Relaxed structures from a DFT study of Zr on Cd's site in CdTe (F-43m)

They can include metastable forms, forms that only their symmetry keeps from distorting, and reference structures, such as a clean host or a free molecule. Many lattices were held, and may come from another functional. Learned potentials proposed many of the starting structures, and made any amorphous part.

A supercell with the defect (107 Cd, 108 Te and 1 Zr atoms, charge +2), relaxed in r2SCAN:
216
Lattice="0 0 19.6721 0 19.6724 0 -19.6724 0 0" pbc="T T T"
Cd -13.065 -0.001 0
Cd -6.607 0.001 0
Zr 0.001 0.003 0
Cd -9.836 3.292 0
Cd -13.113 6.56 0
Cd -6.561 6.561 0.001
Cd 0 6.607 0
Cd -16.381 9.836 0
Cd -9.837 9.837 0
Cd -3.292 9.836 0
Cd -13.114 13.114 0
Cd -6.559 13.114 0
Cd 0.001 13.064 0.001
Cd -9.836 16.381 0
Cd -3.344 3.343 0.076
Cd -16.335 16.334 0.075
Te -18.066 1.607 1.605
Te -11.463 1.643 1.644
Te -4.946 1.635 1.635
Te -14.761 4.911 1.65
Te -8.197 4.922 1.638
Te -1.635 4.945 1.635
Te -18.029 8.208 1.644
Te -11.477 8.195 1.639
Te -4.922 8.197 1.638
Te -14.749 11.475 1.638
Te -8.194 11.478 1.639
Te -1.643 11.462 1.644
Te -18.037 14.725 1.636
Te -11.475 14.75 1.638
Te -4.91 14.762 1.65
Te -14.726 18.037 1.635
Te -8.209 18.028 1.644
Te -1.604 18.071 1.602
Cd -9.836 0 3.291
Cd -3.34 0.077 3.34
Cd -13.098 3.278 3.279
Cd -6.581 3.297 3.297
Cd -0.077 3.341 3.342
Cd -16.393 6.575 3.279
Cd -9.838 6.564 3.282
Cd -3.297 6.581 3.297
Cd -13.109 9.835 3.283
Cd -6.563 9.838 3.282
Cd 0 9.835 3.292
Cd -16.374 13.091 3.298
Cd -9.835 13.11 3.282
Cd -3.278 13.098 3.279
Cd -19.595 16.335 3.338
Cd -13.091 16.375 3.298
Cd -6.575 16.394 3.279
Cd -16.333 19.596 3.34
Te -14.762 1.648 4.91
Te -8.197 1.637 4.923
Te -1.634 1.634 4.947
Te -18.023 4.91 4.911
Te -11.476 4.918 4.918
Te -4.919 4.919 4.919
Te -14.754 8.196 4.919
Te -8.197 8.198 4.919
Te -1.637 8.197 4.923
Te -18.034 11.475 4.923
Te -11.474 11.475 4.919
Te -4.917 11.476 4.918
Te -14.752 14.752 4.92
Te -8.196 14.754 4.918
Te -1.647 14.764 4.909
Te -18.037 18.037 4.947
Te -11.475 18.034 4.923
Te -4.909 18.023 4.91
Cd -13.114 0 6.558
Cd -6.558 0 6.558
Cd 0 0 6.608
Cd -16.393 3.279 6.575
Cd -9.838 3.282 6.563
Cd -3.298 3.298 6.581
Cd -13.112 6.56 6.56
Cd -6.564 6.564 6.563
Cd 0 6.559 6.559
Cd -16.39 9.835 6.563
Cd -9.836 9.837 6.561
Cd -3.282 9.838 6.563
Cd -13.108 13.109 6.564
Cd -6.56 13.113 6.56
Cd 0 13.115 6.558
Cd -16.374 16.374 6.582
Cd -9.835 16.39 6.563
Cd -3.278 16.394 6.574
Te -18.028 1.644 8.21
Te -11.478 1.638 8.194
Te -4.922 1.638 8.197
Te -14.754 4.918 8.197
Te -8.198 4.919 8.197
Te -1.638 4.923 8.198
Te -18.033 8.194 8.195
Te -11.476 8.197 8.196
Te -4.919 8.198 8.197
Te -14.753 11.475 8.198
Te -8.196 11.476 8.196
Te -1.638 11.479 8.194
Te -18.034 14.749 8.198
Te -11.474 14.754 8.198
Te -4.917 14.755 8.196
Te -14.75 18.035 8.198
Te -8.194 18.034 8.194
Te -1.644 18.028 8.21
Cd -16.381 0 9.837
Cd -9.837 0 9.835
Cd -3.292 0.001 9.836
Cd -13.11 3.282 9.835
Cd -6.565 3.283 9.836
Cd -0.001 3.292 9.836
Cd -16.39 6.564 9.835
Cd -9.837 6.561 9.836
Cd -3.283 6.565 9.837
Cd -13.111 9.836 9.836
Cd -6.561 9.837 9.835
Cd 0 9.837 9.835
Cd -16.39 13.109 9.837
Cd -9.836 13.112 9.836
Cd -3.282 13.11 9.834
Cd -13.109 16.39 9.837
Cd -6.563 16.391 9.834
Cd 0 16.381 9.836
Te -14.75 1.638 11.476
Te -8.195 1.639 11.477
Te -1.644 1.644 11.464
Te -18.034 4.922 11.475
Te -11.475 4.919 11.475
Te -4.919 4.919 11.474
Te -14.754 8.198 11.475
Te -8.197 8.197 11.475
Te -1.639 8.196 11.477
Te -18.033 11.477 11.478
Te -11.476 11.476 11.476
Te -4.919 11.476 11.474
Te -1.638 14.75 11.476
Te -14.754 14.754 11.476
Te -8.197 14.754 11.475
Te -18.029 18.028 11.464
Te -11.477 18.033 11.478
Te -4.922 18.035 11.475
Cd -13.113 0 13.112
Cd -6.561 0 13.112
Cd -0.001 0 13.066
Cd -16.376 3.297 13.092
Cd -9.836 3.283 13.108
Cd -3.281 3.28 13.096
Cd -13.11 6.564 13.109
Cd -6.561 6.561 13.111
Cd 0 6.561 13.112
Cd -16.39 9.838 13.109
Cd -9.837 9.837 13.111
Cd -3.283 9.836 13.108
Cd -13.113 13.112 13.112
Cd -6.564 13.11 13.109
Cd 0 13.113 13.113
Cd -16.393 16.393 13.097
Cd -9.838 16.39 13.109
Cd -3.297 16.376 13.092
Te -18.038 1.634 14.728
Te -11.475 1.638 14.75
Te -1.638 11.475 14.75
Te -8.197 18.034 14.75
Te -1.634 18.037 14.728
Te -4.912 1.65 14.761
Te -14.754 4.919 14.753
Te -8.198 4.919 14.753
Te -1.651 4.912 14.76
Te -18.034 8.197 14.75
Te -11.475 8.198 14.753
Te -4.919 8.198 14.753
Te -14.754 11.476 14.755
Te -8.198 11.475 14.753
Te -18.023 14.761 14.762
Te -11.476 14.754 14.754
Te -4.919 14.753 14.753
Te -14.761 18.022 14.761
Cd -16.329 0.076 16.331
Cd -19.596 3.344 16.328
Cd -0.076 16.33 16.331
Cd -3.343 19.597 16.33
Cd -9.836 0 16.38
Cd -13.092 3.297 16.375
Cd -6.576 3.28 16.392
Cd -16.376 6.581 16.375
Cd -9.836 6.565 16.39
Cd -3.281 6.577 16.392
Cd -13.109 9.838 16.39
Cd -6.565 9.836 16.39
Cd -0.001 9.836 16.38
Cd -16.393 13.098 16.394
Cd -9.838 13.109 16.39
Cd -3.298 13.091 16.374
Cd -13.098 16.393 16.394
Cd -6.581 16.376 16.375
Te -14.725 1.634 18.038
Te -8.209 1.644 18.028
Te -18.037 4.945 18.038
Te -11.475 4.922 18.034
Te -4.912 4.912 18.022
Te -14.75 8.197 18.035
Te -8.195 8.195 18.034
Te -1.644 8.208 18.029
Te -18.028 11.462 18.029
Te -11.478 11.478 18.034
Te -4.922 11.475 18.035
Te -8.197 14.75 18.035
Te -1.634 14.724 18.038
Te -14.763 14.763 18.025
Te -11.463 18.028 18.029
Te -4.945 18.038 18.038
Te -1.604 1.607 18.07
Te -18.07 18.07 18.066
Cd -16.329 3.342 19.596
Cd -3.341 16.33 19.595
